At the LAK on r2SCAN geometries level, an O atom (neighbours Ga at 1.85 Å (which has 4 O), Zn at 2.00 Å (4 O), In at 2.06 Å (4 O); 2.88 Å from the defect) at interstitial H (charge -1; as H on metal; nearest metals Zn at 1.7 Å, In at 1.9 Å, Ga at 3.1 Å, Ga at 3.4 Å and Zn at 3.4 Å) in InGaZnO$_4$ in a low-density amorphous state at 5.53 g/cm³ (remark: such values missed their lab check; a learned potential made the glass; usually not the lowest form at this charge) shows a ¹⁷O QCC (C_Q) of 4.31 MHz and an electric field gradient asymmetry parameter of 0.41. According to LAK on r2SCAN geometries, an O atom (bonded to 2 In, 1 Ga and 1 Zn; 3.88 Å from the defect) at interstitial H (charge -1; as H on metal; nearest metals Zn at 1.6 Å, Ga at 2.2 Å, Zn at 2.7 Å, Ga at 2.9 Å and In at 3.0 Å) in amorphous In-Ga-Zn oxide (In:Ga:Zn = 1:3:2) (remark: such values missed their lab check; a learned potential made the glass; usually not the lowest form at this charge) has a ¹⁷O QCC (C_Q) of 2.62 MHz. According to LAK on r2SCAN geometries, an O atom (bonded to 2 In and 2 Zn; 3.06 Å from the defect) at interstitial H (charge -1; as H on metal; nearest metals Ga at 1.6 Å, Zn at 2.4 Å, In at 2.7 Å, In at 3.3 Å and In at 3.3 Å) in amorphous InGaZnO_x (In/Ga/Zn molar ratio 2/1/1) (remark: such values missed their lab check; a learned potential made the glass; usually not the lowest form at this charge) has a ¹⁷O QCC (C_Q) of 2.28 MHz. According to HSE06 on r2SCAN geometries, an O atom (of a hydroxyl; neighbours In at 2.11 Å (which has 6 O), In at 2.24 Å (6 O); H at 0.983 Å; 0.98 Å from the defect) at interstitial H (charge -1; as a hydroxyl; nearest metals In at 2.4 Å, In at 2.5 Å, Ga at 2.9 Å, Ga at 2.9 Å and In at 3.1 Å) in amorphous In-Ga-Zn oxide (In:Ga:Zn = 4:2:3) (remark: such values missed their lab check; a learned potential made the glass; it may ionize in a larger cell; metals trap two of the electrons, and in HSE06 such forms are almost never as stable as charge +1; includes a lasting rearrangement of the glass) has a ¹⁷O QCC (C_Q) of 6.25 MHz and an electric field gradient asymmetry parameter of 0.63.